compound; system; method; remark; intrinsic-atomic-orbital (IAO) charge of O (ground state) [e]
polar-face SiO₂/4H-SiC interface model 4; "O atom (bonded to 2 Si at 1.63 to 1.64 Å with an angle of 133°; 5.0 Å into the amorphous SiO2 from the interface at the Si face (0001) of 4H-SiC) in a stack"; HSE06; one small model of the interface; -0.91
SiO₂-capped Si₀.₇₅Ge₀.₂₅(110) pseudomorphically strained to silicon; "O atom (bonded to 2 Si at 1.60 to 1.61 Å with an angle of 166°; 2.5 Å from the defect's centre; 0.4 Å into the amorphous SiO2 from the interface) at interstitial O (charge 0; 0.3 Å into the Si0.75Ge0.25 from the interface) in a stack"; HSE06; one small model of the interface; -0.92
HfO2/SiO2 on Si(001); "O atom (bonded to 2 Si at 1.63 to 1.64 Å with an angle of 158°; 2.6 Å from the defect's centre; 0.1 Å into the Si from the Si/SiO2 interface at the channel's upper face) at interstitial H (charge 0; spin moment 1 μB; 0.2 Å into the Si from the Si/SiO2 interface at the channel's upper face) in a stack"; HSE06; one small model of the interface; -0.90
SiO₂-on-silicon system with (110) substrate orientation; "O atom (bonded to 2 Si at 1.63 to 1.64 Å with an angle of 144°; 3.3 Å from the defect's centre; 0.9 Å into the amorphous SiO2 from the interface) at a Si dangling bond (backed by three Si, a centre of the Pb family) (charge +1; 1.0 Å into the Si from the interface) in a stack"; HSE06; one small model of the interface; -0.90
amorphous La₂O₃/amorphous SiO₂ heterostructure; "O atom (bonded to 2 Si at 1.63 to 1.71 Å and 2 La at 2.85 to 3.13 Å; 1.2 Å into the amorphous SiO2 from the interface) in a stack"; HSE06; one small model of the interface; -0.90
amorphous HfO₂/amorphous Al₂O₃ heterostructure; "O atom (bonded to 3 Al at 1.78 to 1.91 Å; 5.5 Å into the amorphous Al2O3 from the interface) in a stack"; HSE06; one small model of the interface; -0.88
bilayer model 2 of a-SiO₂ on top of a-InGaZnO₄; "O atom (bonded to 1 Si at 1.65 Å and 2 Zn at 1.87 to 2.08 Å; 0.1 Å into the amorphous InGaZnO4 from the interface) in a stack"; HSE06; one small model of the interface; -1.13
HfO2/SiO2 on Si0.75Ge0.25(001) strained to Si; "O atom (bonded to 2 Si at 1.62 Å with an angle of 147°; 2.5 Å into the amorphous SiO2 from the Si0.75Ge0.25/SiO2 interface at the channel's upper face) in a stack"; HSE06; "one small model of the interface; the alloy is an ordered stand-in"; -0.92
layer of (001)-oriented m-HfO₂ with an amorphous SiO₂ underlayer; "O atom (bonded to 1 Si at 1.65 Å and 2 Hf at 2.09 to 2.12 Å; 2.4 Å from the defect's centre; 0.2 Å into the monoclinic HfO2 from the interface) at an O vacancy (charge 0; 2.6 Å into the monoclinic HfO2 from the interface) in a stack"; HSE06; one small model of the interface; -0.82
Al₀.₂₅Ga₀.₇₅N with SiO₂ films on its polar faces; "O atom (bonded to 2 Si at 1.61 to 1.62 Å with an angle of 130°; 6.2 Å into the amorphous SiO2 from the interface at the N face (000-1) of Al0.25Ga0.75N) in a stack"; HSE06; one small model of the interface; -0.92
HfO2 on In-terminated InP(001); "O atom (bonded to 3 Hf at 2.10 to 2.12 Å; 5.2 Å into the amorphous HfO2 from the interface) in a stack"; HSE06; one small model of the interface; -0.79
amorphous Al₂O₃/amorphous SiO₂ heterostructure; "O atom (bonded to 3 Al at 1.74 to 1.92 Å; 1.0 Å into the amorphous Al2O3 from the interface) in a stack"; HSE06; one small model of the interface; -0.91